Computed values

r2SCAN with a full core hole predicts that the mean spectrum of 8 random O atoms in a-InGaZnO4 (cooling rate 3 K/ps) (defect-free, quenched sample 3, 1 eV broadening, energy scale calibrated to ZnO's measured peak) (remark: such values missed their lab check; a learned potential made the glass) has an O K-edge absorption onset at a cross section of 0.25 Mb of 532.21 eV, a normalized first moment of the O K-edge XAS spectrum over 528–548 eV of 538.66 eV and an energy of the absorption maximum in the single-peaked O K-edge spectrum of 534.7 eV.